Calculated properties

## polar o-HfO$_{2}$ co-doped on the cation sublattice with Y (6.25%) and Mo (3.12%), zero stress, one Hf$_{29}$Y$_{2}$MoO$_{64}$ special quasirandom structure (SQS)
r²SCAN+rVV10 results
effective CN of O: 3.3
mean O bond length: 2.125 Å

## layered hexagonal (held flat) ZnO with Li on 25% of the cation sites and In on 25% of the cation sites, stress-free, one quasi-random Zn24Li12In12O48 cell
r²SCAN+rVV10 results
effective CN of O: 4.3
mean O bond length: 2.050 Å

## polar orthorhombic (Pca21) Hf$_{0.5}$Zr$_{0.5}$O$_{2}$ with Ca on 6.25% of the cation sites and compensating vacancies on 3.12% of the O sites, epitaxial constraint: polar phase (111), biaxial strain +2%, orientation of lowest energy for this phase, 1 SQS, Hf$_{15}$Zr$_{15}$Ca$_{2}$O$_{62}$
r²SCAN+rVV10 results
effective CN of O: 3.3
mean O bond length: 2.145 Å

## polar orthorhombic (Pca21) Hf0.5Zr0.5O2 with Ti on 12.5% of the cation sites, clamped to the polar phase's (001) plane at +2% biaxial strain, in its own lowest orientation, one quasi-random Hf14Zr14Ti4O64 cell
r²SCAN+rVV10 results
effective CN of O: 3.2
mean O bond length: 2.111 Å

## polar orthorhombic (Pca21) Hf$_{0.5}$Zr$_{0.5}$O$_{2}$ with Sr on 6.25% of the cation sites and compensating vacancies on 3.12% of the O sites, epitaxial constraint: polar phase (111), biaxial strain +2%, orientation of lowest energy for this phase, 1 SQS, Hf$_{15}$Zr$_{15}$Sr$_{2}$O$_{62}$
r²SCAN+rVV10 results
remark: the best-oriented polar phase is strongly distorted
effective CN of O: 3.3
mean O bond length: 2.141 Å

## antipolar o-ZrO$_{2}$ (Pbca) with 6.25% of cation sites occupied by Sc and 3.12% by Mo, zero stress, one Zr$_{29}$Sc$_{2}$MoO$_{64}$ special quasirandom structure (SQS)
r²SCAN+rVV10 results
effective CN of O: 3.4
mean O bond length: 2.136 Å

## Hf$_{0.5}$Zr$_{0.5}$O$_{2}$ with the monoclinic P21/c structure, Pr acceptors on 6.25% of the cation sublattice, O-site vacancies (1.56%) providing charge compensation, zero stress, one Hf$_{15}$Zr$_{15}$Pr$_{2}$O$_{63}$ special quasirandom structure (SQS)
r²SCAN+rVV10 results
effective CN of O: 3.4
mean O bond length: 2.139 Å

## polar orthorhombic (Pca21) Hf0.25Zr0.75O2 with La on 6.25% of the cation sites and compensating vacancies on 1.56% of the O sites, stress-free, one quasi-random Zr23Hf7La2O63 cell
r²SCAN+rVV10 results
effective CN of O: 3.3
mean O bond length: 2.145 Å

## zinc blende AlN with C on 2.08% of the anion sites and O on 2.08% of the anion sites, stress-free, Al48CN46O cell
r²SCAN+rVV10 results
effective CN of O: 4.0
mean O bond length: 1.953 Å

## charge-compensated Ba-doped tetragonal Hf$_{0.25}$Zr$_{0.75}$O$_{2}$ (P42/nmc) with Ba on 3.12% of cation sites and vacancies on 1.56% of O sites, zero stress, one Zr$_{24}$Hf$_{7}$BaO$_{63}$ special quasirandom structure (SQS)
r²SCAN+rVV10 results
remark: the tetragonal cell is distorted, and is tetragonal only on average
effective CN of O: 3.3
mean O bond length: 2.150 Å

## antipolar o-HfO$_{2}$ (Pbca) with 12.5% of cation sites occupied by Sc and 6.25% by Mo, zero stress, one Hf$_{26}$Sc$_{4}$Mo$_{2}$O$_{64}$ special quasirandom structure (SQS)
r²SCAN+rVV10 results
effective CN of O: 3.3
mean O bond length: 2.111 Å

## polar orthorhombic (Pca21) Hf$_{0.5}$Zr$_{0.5}$O$_{2}$ with Al on 12.5% of the cation sites and compensating vacancies on 3.12% of the O sites, epitaxial constraint: polar phase (111), biaxial strain 0%, orientation of lowest energy for this phase, 1 SQS, Hf$_{14}$Zr$_{14}$Al$_{4}$O$_{62}$
r²SCAN+rVV10 results
remark: the best-oriented polar phase is strongly distorted
effective CN of O: 3.1
mean O bond length: 2.086 Å

## non-polar Pbcn phase of HfO$_{2}$ with 6.25% of the cations replaced by Si and 6.25% by Sn, zero stress, one Hf$_{28}$Si$_{2}$Sn$_{2}$O$_{64}$ special quasirandom structure (SQS)
r²SCAN+rVV10 results
effective CN of O: 2.8
mean O bond length: 2.048 Å

## polar o-ZrO$_{2}$ co-doped on the cation sublattice with Ba (6.25%) and Ta (12.5%), zero stress, one Zr$_{26}$Ta$_{4}$Ba$_{2}$O$_{64}$ special quasirandom structure (SQS)
r²SCAN+rVV10 results
effective CN of O: 3.2
mean O bond length: 2.130 Å